SrPt2Ge2 [P4/nmm]
functional: r²SCAN
mean absorption of a small sphere in water from 700 to 1350 nm: 4.5 μm² per μm³
mean absorption of a small sphere in water from 400 to 700 nm: 30.0 μm² per μm³

TiNbGaC [P63mc]
functional: r²SCAN
energy of formation: -0.76 eV/atom

SiBr2 (silicon dibromide) [Pnma]
functional: r2SCAN with spin-orbit coupling
spin splitting at the valence edge in r2SCAN: 0.000 meV
Rashba coefficient of the valence edge in r2SCAN: 0.00 eV Å
spin splitting at the conduction edge in r2SCAN: 0.000 meV
Rashba coefficient of the conduction edge in r2SCAN: 0.00 eV Å
valley splitting of the valence edge in r2SCAN: 0.000 meV

PbSb2O6-type calcium metaantimonate [P-31m]
functional: r2SCAN+rVV10
remark: without LO-TO splitting
top optical phonon: 671 cm-1

MgIn2Se4 (magnesium indium selenide) [P-1]
functional: r²SCAN
electronic permittivity: 6.25

Na4Mg5Se5Cl4 [Pmmn]
functional: a symmetry test for piezoelectricity
largest harvesting figure e31,f²/ε: 0.0 GPa
hydrostatic piezoelectric coefficient: 0.0 pC/N
largest piezoelectric shear coefficient: 0.0 pC/N
largest coupling of a shear thickness vibration: 0.0 %

KFePdO4 [P2/m]
functional: r²SCAN
calculated band gap: 0.48 eV

La6WO12 [R-3]
functional: r²SCAN
volume: 16.0 Å³/atom

NaAuS [Cmcm]
functional: HSE
volume: 24.0 Å³/atom

PbI2 (lead iodide) [C2/m]
functional: r2SCAN+rVV10
lowest optical vibration at Γ: 16 cm⁻¹
highest vibration at Γ, with the longitudinal shift: 121 cm⁻¹
least principal static permittivity: 10.79

KBeBO3 [C2/m]
functional: r²SCAN
volume: 12.0 Å³/atom

MgRhSeCl3 [P21/m]
functional: r2SCAN+rVV10, averaged at 300 K
mean hole mass: 2.94 mₑ

ordered La3In0.5Ga0.5 [P4/mmm]
functional: r2SCAN+rVV10
calculated band gap: 0.00 eV

Cs2NaYCl6 [Fm-3m]
functional: r2SCAN+rVV10
lowest optical vibration at Γ: 24 cm⁻¹
highest vibration at Γ, with the longitudinal shift: 314 cm⁻¹
mean frequency of the polar vibrations: 75 cm⁻¹

SrGeN2 [R-3m]
functional: HSE06, on the structure from r2SCAN+rVV10
electronic permittivity in HSE06: 7.02

CaHgIn6 [Fm-3m]
functional: r²SCAN
energy of formation: -0.18 eV/atom

Cs2AgAlAs2 [Ibam]
functional: r2SCAN+rVV10
density: 5.34 g/cm³
cohesive energy: 3.01 eV/atom

Bi2SnI2 [R-3m]
functional: HSE
calculated least direct gap: 0.11 eV

In3P2SCl [Pmn21]
functional: r2SCAN+rVV10
density-of-states mass of the electrons: 0.19 mₑ
electron mass in the lightest direction: 0.15 mₑ
electron mass in the heaviest direction: 0.28 mₑ
electrons' distance to the next band at their edge: 0.88 eV
density-of-states mass of the holes: 0.85 mₑ
hole mass in the lightest direction: 0.15 mₑ

Ta2NiH2 [I-4]
functional: r²SCAN
remark: the magnetic order is undecided
largest atomic moment: 0.34 μB
magnetisation: 0.12 T
size of the spin polarisation at Fermi level: 3 %
lead of parallel spins over the best other order: 0.0 meV per magnetic atom

La3InAl2H18 [P-3]
functional: r2SCANh
energy of formation: -0.37 eV/atom

Pt4Al5Si3 [P-43m]
functional: GGA-PBEsol
net moment: 0.00 μB/atom

NaScI3 [P-6c2]
functional: r2SCAN+rVV10
highest plasma frequency: 3.05 eV
ratio of the highest to the middle plasma frequency: 3.9

Ra2SrBr6 [I4/mmm]
functional: r2SCAN, of the electrons alone
birefringence: 0.007
refractive index: 1.752